Ir8O30Rb15Sc7 in C2/m, (0 1 0) face / r2SCAN / surface formation energy: 1.0 J/m²
Bi2Ti2O7 in Ima2, (010) surface / r2SCAN / surface formation energy: 1.0 J/m²